We ran RPBE//rev-vdW-DF2 on an adlayer of acac on Si-terminated PtSi(011) (axes b < a < c) (1.58 nm² cell, acac: acetylacetonate) (remark: not checked against measurements; the program warned about an electronic state) and found that its average formation energy ΔE_form per adsorbed species at 2.5 adsorbates/nm², with gaseous CH₄, H₂O and H₂ as references is 5.41 eV. When an adlayer of MoCp on Mo/Si-terminated tetragonal MoSi2(110) (1.25 nm² cell) is calculated with RPBE//rev-vdW-DF2 (remark: not checked against measurements; lies above a mixture of thinner and denser layers in rev-vdW-DF2), the adlayer formation energy per adsorbate at 1.6/nm², with bulk Mo, gaseous CH₄ and gaseous H₂ as reference states is 6.23 eV. When adsorbed layer of O atoms on Al/Sc-terminated Al₃Sc(111) (1.16 nm² cell) is calculated with r2SCAN+rVV10//rev-vdW-DF2 (remark: not checked against measurements; lies above a mixture of thinner and denser layers in rev-vdW-DF2), the E_form per adsorbate (mean, 3.4 nm⁻², O₂(g) reference) is -4.82 eV, the E_form per adsorbate (mean, 6.9 nm⁻², O₂(g) reference) is -4.86 eV and the E_form per adsorbate (mean, 10.3 nm⁻², O₂(g) reference) is -4.94 eV. We ran RPBE//rev-vdW-DF2 on CHC adsorbed on Mo(111) (1.2 nm² cell) and found that its adsorbate formation energy averaged over the layer, 10.0 nm⁻², with chemical potentials set by CH₄(g) and H₂(g) is 3.06 eV. We ran r2SCAN+rVV10//rev-vdW-DF2 on an adlayer of atomic Ta on Al-terminated Al3Ta(110) (1.4 nm² cell) (remark: not checked against measurements; lies above a mixture of thinner and denser layers in rev-vdW-DF2) and found that its average formation energy per adsorbate at a coverage of 2.9 nm⁻², relative to bulk Ta is 1.32 eV, its average formation energy per adsorbate at a coverage of 4.3 nm⁻², relative to bulk Ta is 1.45 eV, its average formation energy per adsorbate at a coverage of 7.2 nm⁻², relative to bulk Ta is 1.14 eV, its average formation energy per adsorbate at a coverage of 8.6 nm⁻², relative to bulk Ta is 0.98 eV, its average formation energy per adsorbate at a coverage of 11.5 nm⁻², relative to bulk Ta is 0.97 eV and its average formation energy per adsorbate at a coverage of 12.9 nm⁻², relative to bulk Ta is 0.89 eV. We ran optB88-vdW//rev-vdW-DF2 on an atomic oxygen overlayer on ZrSi₂(021) (Si termination, c < a < b) (0.92 nm² cell) (remark: not checked against measurements) and found that its E_form per adsorbate (mean, 1.1 nm⁻², O₂(g) reference) is -4.03 eV and its E_form per adsorbate (mean, 4.4 nm⁻², O₂(g) reference) is -3.91 eV. When O adatom overlayer on W(110) (1.14 nm² cell) is calculated with rev-vdW-DF2, the E_form per adsorbate (mean, 0.9 nm⁻², O₂(g) reference) is -4.29 eV, the E_form per adsorbate (mean, 2.6 nm⁻², O₂(g) reference) is -4.34 eV, the E_form per adsorbate (mean, 5.3 nm⁻², O₂(g) reference) is -4.35 eV, the E_form per adsorbate (mean, 7.9 nm⁻², O₂(g) reference) is -4.29 eV, the E_form per adsorbate (mean, 10.5 nm⁻², O₂(g) reference) is -4.23 eV and the E_form per adsorbate (mean, 14.1 nm⁻², O₂(g) reference) is -4.08 eV. We ran rev-vdW-DF2 on OH adsorbed on Ir(111) (1.03 nm² cell) (remark: lies above a mixture of thinner and denser layers in rev-vdW-DF2) and found that its adsorbate formation energy averaged over the layer, 5.8 nm⁻², with chemical potentials set by H₂O(g) and H₂(g) is -0.04 eV, its adsorbate formation energy averaged over the layer, 7.8 nm⁻², with chemical potentials set by H₂O(g) and H₂(g) is -0.01 eV, its adsorbate formation energy averaged over the layer, 11.6 nm⁻², with chemical potentials set by H₂O(g) and H₂(g) is -0.04 eV and its adsorbate formation energy averaged over the layer, 13.6 nm⁻², with chemical potentials set by H₂O(g) and H₂(g) is -0.05 eV. We ran r2SCAN+rVV10//rev-vdW-DF2 on an adlayer of N(CH3)2 on Si-terminated NbSi2(10-12) (1.53 nm² cell) (remark: not checked against measurements; the surface itself rearranges) and found that its average formation energy ΔE_form per adsorbed species at 4.6 adsorbates/nm², with gaseous CH₄, NH₃ and H₂ as references is 1.25 eV, its average formation energy ΔE_form per adsorbed species at 5.2 adsorbates/nm², with gaseous CH₄, NH₃ and H₂ as references is 1.41 eV and its average formation energy ΔE_form per adsorbed species at 5.9 adsorbates/nm², with gaseous CH₄, NH₃ and H₂ as references is 1.59 eV. We ran optB88-vdW//rev-vdW-DF2 on the N(CH₃)₂ adsorbate layer on the mixed Si–Ti termination of C54 TiSi₂(131) (axis convention a < b < c) (1.11 nm² cell) (remark: not checked against measurements; a forced packing, past saturation) and found that its average formation energy ΔE_form per adsorbed species at 6.3 adsorbates/nm², with gaseous CH₄, NH₃ and H₂ as references is 1.55 eV. We ran RPBE//rev-vdW-DF2 on CN-covered Si-terminated IrSi(011) (cell axes b < a < c) (1.57 nm² cell) (remark: not checked against measurements) and found that its average formation energy ΔE_form per adsorbed species at 0.6 adsorbates/nm², with gaseous CH₄, NH₃ and H₂ as references is 2.85 eV, its average formation energy ΔE_form per adsorbed species at 2.5 adsorbates/nm², with gaseous CH₄, NH₃ and H₂ as references is 2.82 eV, its average formation energy ΔE_form per adsorbed species at 5.1 adsorbates/nm², with gaseous CH₄, NH₃ and H₂ as references is 2.94 eV and its average formation energy ΔE_form per adsorbed species at 10.2 adsorbates/nm², with gaseous CH₄, NH₃ and H₂ as references is 3.22 eV. When CHC adsorbed on Ru(101̄5) (1.35 nm² cell) is calculated with optB88-vdW//rev-vdW-DF2, the adsorbate formation energy averaged over the layer, 0.7 nm⁻², with chemical potentials set by CH₄(g) and H₂(g) is 1.40 eV, the adsorbate formation energy averaged over the layer, 3.0 nm⁻², with chemical potentials set by CH₄(g) and H₂(g) is 1.58 eV, the adsorbate formation energy averaged over the layer, 4.4 nm⁻², with chemical potentials set by CH₄(g) and H₂(g) is 1.71 eV, the adsorbate formation energy averaged over the layer, 5.9 nm⁻², with chemical potentials set by CH₄(g) and H₂(g) is 1.83 eV, the adsorbate formation energy averaged over the layer, 7.4 nm⁻², with chemical potentials set by CH₄(g) and H₂(g) is 1.98 eV and the adsorbate formation energy averaged over the layer, 8.1 nm⁻², with chemical potentials set by CH₄(g) and H₂(g) is 2.13 eV. We ran RPBE//rev-vdW-DF2 on an adlayer of Cp on Mo/N-terminated β-Mo2N(001) (1.62 nm² cell) (remark: not checked against measurements) and found that its adsorbate formation energy averaged over the layer, 0.6 nm⁻², with chemical potentials set by CH₄(g) and H₂(g) is 5.81 eV, its adsorbate formation energy averaged over the layer, 1.2 nm⁻², with chemical potentials set by CH₄(g) and H₂(g) is 5.87 eV, its adsorbate formation energy averaged over the layer, 1.9 nm⁻², with chemical potentials set by CH₄(g) and H₂(g) is 5.89 eV, its adsorbate formation energy averaged over the layer, 2.5 nm⁻², with chemical potentials set by CH₄(g) and H₂(g) is 6.00 eV, its adsorbate formation energy averaged over the layer, 3.1 nm⁻², with chemical potentials set by CH₄(g) and H₂(g) is 6.17 eV and its adsorbate formation energy averaged over the layer, 3.7 nm⁻², with chemical potentials set by CH₄(g) and H₂(g) is 6.34 eV. When CH on CoSi(100) with mixed Co/Si termination (1.17 nm² cell) is calculated with rev-vdW-DF2 (remark: not checked against measurements; lies above a mixture of thinner and denser layers in rev-vdW-DF2), the adsorbate formation energy averaged over the layer, 8.5 nm⁻², with chemical potentials set by CH₄(g) and H₂(g) is 1.79 eV. We ran optB88-vdW//rev-vdW-DF2 on atomic N adlayer on Al-terminated Al₃Ti(110) (1.4 nm² cell) (remark: not checked against measurements; the surface itself rearranges; lies above a mixture of thinner and denser layers in rev-vdW-DF2; may be far too high, as forms that rebuild the surface were set aside) and found that its E_form per adsorbate (mean, 10.7 nm⁻², N₂(g) reference) is -1.73 eV and its E_form per adsorbate (mean, 13.6 nm⁻², N₂(g) reference) is -1.68 eV. We ran r2SCAN+rVV10//rev-vdW-DF2 on adsorbed layer of P atoms on Co/Si-terminated CoSi₂(110) (1.21 nm² cell) (remark: not checked against measurements; the surface itself rearranges) and found that its adsorbate formation energy averaged over the layer, 16.5 nm⁻², with chemical potentials set by PH₃(g) and H₂(g) is -0.42 eV.